Calculated properties

According to PET-OMAD-S (machine-learned potential), Li$_{3}$Ag (space group Pm$\bar{3}$m) (remark: doubtful: the cell and its end members may not have kept one structure) has an alloy formation energy referenced to the Fm$\bar{3}$m phases of lithium and silver of -107.0 meV/atom.